DFT results

Zr4RhGa (I422), neutral O interstitial, 24-atom cell, from the pure elements
functional: rev-vdW-DF2
remark: doubtful: it includes the strain energy of another functional's geometry
formation energy E_f: -4.8 eV

Ca2RhPt3Sn4 (P-4m2), neutral Pt vacancy defect (4-fold site), 30 atoms per supercell, pure elements as reference
functional: hybrid DFT (HSE06)
remark: doubtful: it includes the strain energy of another functional's geometry
formation energy E_f: 1.5 eV